First-principles data

Zn substituting for Al at the (112)[1-10] symmetric tilt grain boundary in θ-CuAl2, 1.21 solute atoms per nm²
functional: PBEsol + Landauer transport
remark: the same calculation in r2SCAN missed its lab check on pure metals' clean boundaries; may include another fault beside the boundary; a lower structure may exist; may not be converged
specific resistance added to the clean boundary's: -0.011 fΩ m²
specific resistance: 0.505 fΩ m²
mean electron reflection probability: 34.2 %
Landauer conductance per area: 0.6767 ×10¹⁵ S/m²

gaseous TeH(NMe2), name: (dimethylamido)hydridotellurium
functional: G0W0@ωB97X-D3(BJ)//ωB97X-D3(BJ)
binding energy of occupied level 1 (counted from the highest, with levels of like energy grouped): 8.3 eV

Zn on Sn's site beside a vacancy of S in free-standing monolayer 1T-SnS2
functional: HSE06
remark: a lower bound, as the guest's own compounds aren't counted; not checked against measurements
formation energy when neutral (Sn-rich, with Zn from hcp Zn): 0.38 eV
formation energy when neutral (S-rich, with Zn from hcp Zn): -0.30 eV

amorphous In-Ga-Zn oxide (In:Ga:Zn = 1:3:2), 12 O atoms (those within 4 Å of the defect) at an O vacancy (charge +2; the missing O was bonded to 2 In, 1 Ga and 1 Zn; nearest metals Zn at 2.2 Å, In at 2.3 Å, In at 2.3 Å, Ga at 2.9 Å and Ga at 3.2 Å)
functional: r2SCAN
remark: not checked against measurements; a learned potential made the glass; without the cell's charged background, about 0.2 eV higher per unit of positive charge
mean initial-state O 1s binding-energy shift (relative to the same atoms without the defect): 0.36 eV

the second transition state in the aqueous oxidation of the Si-H bond of SiH2(SiH3)-H (a cluster model of silicon) by H2O2 with HF, 3 further explicit waters, etchant at 1 mol/L, its parts already together, multistep oxidation; at this point: H-O forms, Si-H breaks, O-O breaks and H transfer
functional: B3LYP-D4/C-PCM
Si-H distance (bond to the leaving group): 1.632 Å
magnitude of the imaginary frequency: 577 cm-1

WC in P-6m2, vacancy-mediated migration of cadmium, on C's site, paired with a vacancy of C
functional: RPBE on r2SCAN geometries
remark: not checked against measurements; the host rearranges differently round the pair and the lone vacancy
solute-vacancy binding energy (positive if they attract): 0.62 eV

amorphous indium gallium zinc oxide with an atomic ratio of In:Ga:Zn = 1:3:6, O atom (of a hydroxyl; neighbours Ga at 1.96 Å (which has 5 O), Zn at 2.00 Å (4 O); H at 0.976 Å; 0.98 Å from the defect) at interstitial H (charge +1; as a hydroxyl; nearest metals Ga at 2.4 Å, Zn at 2.6 Å, Zn at 2.6 Å, Ga at 2.8 Å and Zn at 3.1 Å)
functional: HSE06 on r2SCAN geometries
remark: such values missed their lab check; a learned potential made the glass
quadrupole coupling C_Q of ¹⁷O: -5.87 MHz
field-gradient asymmetry η: 0.55

baddeleyite (ZrO2), vanadium substitutional on zirconium, net spin 2 μB at charge -1 and 3 μB at charge -2
functional: r2SCAN
remark: the host also self-traps holes; from an extrapolated curve; such barriers missed their lab check, and real ones can be far lower
Marcus capture barrier (hole capture at charge -2): 2.36 eV

gas-phase oxidative addition of NH3 to the rhodium complex Rh(hfac)(CO)2, yielding RhH(hfac)(NH2)(CO)2, hfac: hexafluoroacetylacetonate
functional: PW6B95-D3(BJ)//ωB97X-D3(BJ)
remark: the same calculation in ωB97M-V missed its lab check on transition metals' reaction enthalpies
reaction enthalpy at 298 K: 125.8 kJ/mol

c-In2O3, hafnium–zinc complex (Hf_In–Zn_In), charge +1, spin 1/2, on the In site with 6 O at a mean 2.19 Å and the In site with 6 O at a mean 2.19 Å, about C1 symmetry, nucleus: In with 6 O at 2.12 to 2.34 Å, 4.77 Å from the atom with the most spin
functional: HSE06
remark: a lower, rearranged state exists; the isotropic part lacks core polarization
principal ¹¹⁵In hyperfine value (smallest in size): -140 MHz
principal ¹¹⁵In hyperfine value (middle in size): -148 MHz
principal ¹¹⁵In hyperfine value (largest in size): -148 MHz

a-Al2O3 with 7.2 F atoms/nm², etch step HBr(g) → Br (on 1 Al) + H (on 1 O), with the surface's O-Al and O-Al parted (HBr splitting its H-Br bond, starting over Al and O), 1.11 nm² cell
functional: r2SCAN+rVV10
remark: one patch of a glass that a learned potential made; the surface is metastable, as it has a lower form
zero-point correction to the activation barrier (from the adsorbed state): -0.05 eV
zero-point correction to the transition-state energy (relative to the separated reactants): -0.01 eV
zero-point correction to the adsorption energy before reaction: 0.04 eV

one Ne atom on free-standing graphene with a trivacancy, in its physisorption well
functional: rev-vdW-DF2 on r2SCAN+rVV10 geometries
net spin moment: 1 μB